When LaAlRu (space group #74) (under +2.25% of biaxial strain in the (001) plane (on the ordered crystal's own axes)) is calculated with revPBE, the DOS within ~0.4 eV of EF is 0.697 states/eV per atom.
When a neutral platinum-site vacancy in Sr2PtAgAs2 (space group #187) (24-atom cell) is calculated with GGA-PBE (remark: doubtful: the average over energy may be far from the value at the Fermi level itself, and can even change the other way), the DOS within ~0.4 eV of EF is 0.271 states/eV per atom.
When LaCu3Ni2 (space group #65) is calculated with SCAN, the DOS within ~0.4 eV of EF is 0.448 states/eV per atom.
We ran SCAN on WMoGe2Si2 (space group #99) and found that its DOS within ~0.4 eV of EF is 0.162 states/eV per atom.
We ran PW91 on a neutral Al-on-Ni antisite in Ni2TiAl (space group Fm-3m) (32-atom cell) and found that its DOS within ~0.4 eV of EF is 0.718 states/eV per atom.
We ran TPSS on CrWMoO9 (space group #10) and found that its DOS within ~0.4 eV of EF is 0.243 states/eV per atom.
We ran GGA-PBE on a molybdenum-on-tungsten substitution in hexagonal tungsten carbide (25% Mo) and found that its DOS within ~0.4 eV of EF is 0.174 states/eV per atom.
When neutral antisite niobium on the tantalum sublattice in TaNbN (space group #157) (27-atom cell) is calculated with GGA-PBEsol, the DOS within ~0.4 eV of EF is 0.405 states/eV per atom.
We ran r2SCAN+rVV10 on NbWMo2O8 (space group P1) and found that its DOS within ~0.4 eV of EF is 0.125 states/eV per atom.
We ran GGA-PBEsol on In substituting for Sn in Ti2Sn (space group P63/mmc) (16.7% In) (remark: doubtful: the average over energy may be far from the value at the Fermi level itself, and can even change the other way) and found that its DOS within ~0.4 eV of EF is 0.928 states/eV per atom.
We ran GGA-PBEsol on HfWCGe (space group #160) and found that its DOS within ~0.4 eV of EF is 0.407 states/eV per atom.
When a platinum-on-iridium substitution in PdCoIr2Si8 (space group #65) (1 in 4) is calculated with r²SCAN, the DOS within ~0.4 eV of EF is 0.219 states/eV per atom.
We ran rev-vdW-DF2 on a neutral boron-site vacancy (site 3 of 3) in molybdenum diboride (MoB2) (space group #194) (48-atom cell) and found that its DOS within ~0.4 eV of EF is 0.297 states/eV per atom.
We ran GGA-PBE on a neutral boron-site vacancy in AlB2-type chromium diboride (space group #191) (24-atom cell) and found that its DOS within ~0.4 eV of EF is 0.594 states/eV per atom, its net spin magnetic moment per cell is 0.004 Bohr magnetons and its maximum local spin moment is 0.953 Bohr magnetons.
We ran DFT-LDA on a cadmium-on-aluminum substitution in Rh3Al (space group #194) (1 in 6) and found that its DOS within ~0.4 eV of EF is 0.981 states/eV per atom.
When a chlorine-on-tellurium substitution in a sheet of HfTeS2 (12.5% Cl) is calculated with RPBE, the DOS within ~0.4 eV of EF is 0.140 states/eV per atom.
When TiMo2WFe8 (space group #156) is calculated with GGA-PBE, the DOS within ~0.4 eV of EF is 1.383 states/eV per atom.
We ran GGA-PBE on a nitrogen-on-carbon substitution in Ge7C (space group #215) (1 in 4) and found that its DOS within ~0.4 eV of EF is 0.164 states/eV per atom.
We ran GGA-PBEsol on an antimony-on-tin substitution in SnMoS2Se2 (space group #156) (1 in 4) and found that its DOS within ~0.4 eV of EF is 0.231 states/eV per atom.
When an aluminum-on-antimony substitution in Pd2InSb (space group #123) (12.5% Al) is calculated with GGA-PBEsol (remark: doubtful: differences from other cells or methods may come from unequal k-meshes, smearings or other settings), the DOS within ~0.4 eV of EF is 0.371 states/eV per atom.
We ran RPBE on B2 IrAl (space group Pm-3m) (remark: doubtful) and found that its DOS within ~0.4 eV of EF is 0.254 states/eV per atom.
When vanadium diboride (VB2) (space group #65) is calculated with GGA-PBEsol, the DOS within ~0.4 eV of EF is 0.402 states/eV per atom.
We ran LAK on a nitrogen-on-carbon substitution (next to 4 Si) in WSiC2 (space group #156) (1 in 16) and found that its DOS within ~0.4 eV of EF is 0.325 states/eV per atom.
We ran revPBE on IrCo3 (space group #187) and found that its DOS within ~0.4 eV of EF is 1.127 states/eV per atom, its DOS spin polarization near EF is -27.36 % and its maximum local spin moment is 1.794 Bohr magnetons.